Formula; Symmetry; System; Method; Result; experiment
Hf2Ti2C3N; R-3m, no. 166; P incorporated on the C sublattice (P_C) (next to 6 Hf), 16.7% P; PBEsol; "lattice parameter a 3.171 Å; lattice constant c 31.70 Å; ⟨dNN⟩ (dopant site, 6-fold coordination) 2.594 Å; volume change per atom 5.277 %"; -
InAl2N2P; P3m1, no. 156; -; r2SCAN; "lattice parameter a 3.481 Å; lattice constant c 8.705 Å"; -
AgAuNi4Sn4; Pm, no. 6; As incorporated on the Sn sublattice (As_Sn) (site 2 of 4), 25% As; LDA; "lattice parameter a 5.327 Å; unit-cell edge length b 4.094 Å; lattice constant c 7.163 Å; ⟨dNN⟩ (dopant site, 6-fold coordination) 2.395 Å; volume change per atom -3.198 %"; -
ScInAl2O6; R3, no. 146; -; r2SCAN; "lattice parameter a 5.057 Å; lattice constant c 13.95 Å"; -
cubic antiperovskite Na3OCl; -; -; PBEsol; "lattice parameter a 4.482 Å; mass density 2.221 g/cm³; mean nearest-neighbour distance 2.427 Å; Cl–neighbour distance averaged over the 12 closest atoms 3.169 Å"; a = 4.496 Å (antiperovskite)
HfWO4; P2_1/c, no. 14; -; LDA; "lattice parameter a 5.649 Å; unit-cell edge length b 4.802 Å; lattice constant c 5.678 Å; mass density 10.27 g/cm³; mean nearest-neighbour distance 1.985 Å; conventional unit-cell parameter β 116.4 deg"; -
Pt2Mo-type VNi2; Immm; Nb substituting for V, under -0.5% of biaxial strain in the (100) plane, 11.1% Nb; PBEsol; "lattice parameter a 2.538 Å; unit-cell edge length b 3.503 Å; lattice constant c 7.466 Å; ⟨dNN⟩ (dopant site, 12-fold coordination) 2.541 Å; volume change per atom 1.255 %"; -
TaNb2N3; R32, no. 155; under -1% of biaxial strain in the (0001) plane; PBEsol; "lattice parameter a 5.026 Å; lattice constant c 8.608 Å"; -
ZrTa6C7; C2/m, no. 12; P incorporated on the C sublattice (P_C) (site 4 of 4), 1 in 21; PBE; "lattice parameter a 5.554 Å; unit-cell edge length b 3.207 Å; lattice constant c 18.44 Å; ⟨dNN⟩ (dopant site, 6-fold coordination) 2.463 Å; volume change per atom 2.092 %"; -
InAl3AsSb3; R3m; Zn substituting for In, 1 in 4; r2SCAN; "lattice parameter a 4.308 Å; lattice constant c 42.75 Å; ⟨dNN⟩ (dopant site, 4-fold coordination) 2.608 Å; volume change per atom -1.785 %"; -
CeAgZnAs2; P3m1, no. 156; -; PBE; "lattice parameter a 4.324 Å; lattice constant c 6.917 Å"; -
In2Ga2AlP5; R3m; -; PBEsol; "lattice parameter a 3.971 Å; lattice constant c 48.84 Å; mass density 4.115 g/cm³; mean nearest-neighbour distance 2.392 Å; shortest nearest-neighbor distance 2.346 Å"; -